1. D019 WIr3 [No. 194], Ta-for-W substitution (TaW), 16.7% Ta-doped: r2SCAN meta-GGA a-axis lattice constant 5.525 Å, c-axis lattice parameter 4.413 Å, mean dopant-site bond length (CN = 12) 2.758 Å, per-atom volume change ΔV/V_0 0.383 %
2. GeNO2 [Pm], As substituting for Ge (site 2 of 2), 1 in 8: rVV10 a-axis lattice constant 4.944 Å, lattice parameter b 3.070 Å, c-axis lattice parameter 8.092 Å, mean dopant-site bond length (CN = 4) 1.860 Å, per-atom volume change ΔV/V_0 1.540 %
3. Mg12In3Ga [P4/mmm], Au substituting for Mg (site 4 of 5), 1 in 48: r2SCAN meta-GGA a-axis lattice constant 4.388 Å, c-axis lattice parameter 17.88 Å, mean dopant-site bond length (CN = 12) 3.065 Å, per-atom volume change ΔV/V_0 -0.775 %
4. MgPt3 [No. 65], Ag-for-Pt substitution (AgPt) (next to 4 Mg and 8 Pt), 4.17% Ag-doped: r2SCAN meta-GGA a-axis lattice constant 5.635 Å, lattice parameter b 7.603 Å, c-axis lattice parameter 2.863 Å, mean dopant-site bond length (CN = 12) 2.807 Å, per-atom volume change ΔV/V_0 0.522 %
5. pyrite-type PdN2 [Pa-3]: r2SCAN meta-GGA a-axis lattice constant 5.055 Å
6. TlSnCl3 [P-1], In substituting for Sn, 1 in 6: rVV10 a-axis lattice constant 4.221 Å, lattice parameter b 8.343 Å, c-axis lattice parameter 8.685 Å, mean dopant-site bond length (CN = 5) 2.748 Å, per-atom volume change ΔV/V_0 -0.308 %
7. AgInHfS3 [Cmcm]: DFT (PBEsol) a-axis lattice constant 3.596 Å, lattice parameter b 15.03 Å, c-axis lattice parameter 9.934 Å, crystallographic density D_x 6.153 g/cm3, mean nearest-neighbour distance 2.504 Å, shortest nearest-neighbor distance 2.433 Å
8. RbO4Br [No. 62]: HSE06 hybrid DFT a-axis lattice constant 9.487 Å, lattice parameter b 6.196 Å, c-axis lattice parameter 7.860 Å
9. LiFeC2O6 [No. 148], H-for-O substitution (HO), 1 of 24 replaced: r2SCAN meta-GGA (remark: not the ground state) a-axis lattice constant 4.638 Å, c-axis lattice parameter 15.02 Å, avg. dopant–NN distance 1.106 Å, per-atom volume change ΔV/V_0 1.064 %
10. CsTcCl6 [R-3m]: r2SCAN meta-GGA a-axis lattice constant 6.713 Å, c-axis lattice parameter 18.41 Å
11. Cs2Li2HfSe4 [No. 21]: r2SCAN meta-GGA a-axis lattice constant 6.368 Å, lattice parameter b 14.31 Å, c-axis lattice parameter 6.351 Å
12. Sc3NiCu2 [No. 65]: r2SCAN meta-GGA a-axis lattice constant 4.535 Å, lattice parameter b 13.56 Å, c-axis lattice parameter 3.216 Å, crystallographic density D_x 5.383 g/cm3, mean nearest-neighbour distance 2.750 Å, shortest nearest-neighbor distance 2.730 Å
13. A15 Cr3Ir: r2SCAN meta-GGA a-axis lattice constant 4.605 Å, crystallographic density D_x 11.84 g/cm3, mean nearest-neighbour distance 2.370 Å, avg. distance from Ir to its 12 NNs 2.574 Å; vs experimental value: a = 4.668 Å (A15)
14. CaNi3O4 [No. 223], S-for-O substitution (SO), 1 of 16 replaced: r2SCAN meta-GGA a-axis lattice constant 5.465 Å, mean dopant-site bond length (CN = 3) 2.079 Å, per-atom volume change ΔV/V_0 3.834 %
15. iridium (Ir), Ag substitutional (AgIr), 3.7% Ag-doped: r2SCAN meta-GGA a-axis lattice constant 3.852 Å, mean dopant-site bond length (CN = 12) 2.759 Å, per-atom volume change ΔV/V_0 0.616 %
16. Ti4Ga5Sn [No. 83]: r2SCAN meta-GGA a-axis lattice constant 6.358 Å, c-axis lattice parameter 4.013 Å, crystallographic density D_x 6.744 g/cm3, mean nearest-neighbour distance 2.659 Å, shortest nearest-neighbor distance 2.622 Å
17. GaSe [P-6m2], Pb substituting for Se (site 2 of 2), 1 in 16: r2SCAN+rVV10 a-axis lattice constant 3.748 Å, c-axis lattice parameter 16.36 Å, mean dopant-site bond length (CN = 3) 2.842 Å, per-atom volume change ΔV/V_0 1.397 %
18. Hf3Ru2Ga [No. 123]: r2SCAN meta-GGA a-axis lattice constant 3.262 Å, c-axis lattice parameter 9.750 Å, crystallographic density D_x 12.92 g/cm3, mean nearest-neighbour distance 2.797 Å, avg. distance from Hf to its 14 NNs 3.009 Å
19. KNa4CuO2Se [No. 123], Sb-for-Se substitution (SbSe), 1 of 4 replaced: r2SCAN meta-GGA a-axis lattice constant 4.657 Å, c-axis lattice parameter 8.786 Å, mean dopant-site bond length (CN = 12) 3.315 Å, per-atom volume change ΔV/V_0 2.414 %
20. V3B2 [No. 127], Br-for-B substitution (Br_B), 1 of 12 replaced: r2SCAN meta-GGA a-axis lattice constant 5.765 Å, c-axis lattice parameter 3.055 Å, avg. dopant–NN distance 2.207 Å, per-atom volume change ΔV/V_0 3.966 %
21. InAlPSb [No. 156], Zn-for-Al substitution (ZnAl), 1 of 9 replaced: r2SCAN meta-GGA a-axis lattice constant 4.243 Å, c-axis lattice parameter 7.027 Å, mean dopant-site bond length (CN = 4) 2.549 Å, per-atom volume change ΔV/V_0 -0.426 %
22. CaPdBi, slab model of the (100) surface, with a thickness of about 11 Å, orientation given in the ordered crystal's own axes: DFT (PBEsol) a-axis lattice constant 4.715 Å, lattice parameter b 8.088 Å, mean nearest-neighbour distance 2.819 Å, thickness d from the bottommost to the topmost atom 10.96 Å
23. TlHfSe2Cl [No. 11]: HSE06 hybrid DFT a-axis lattice constant 8.817 Å, lattice parameter b 3.848 Å, c-axis lattice parameter 9.055 Å, crystallographic density D_x 6.445 g/cm3, mean nearest-neighbour distance 2.688 Å, β angle of the conventional unit cell 104.8 °
24. Sc2FePt [Fm-3m]: DFT (PBEsol) a-axis lattice constant 6.326 Å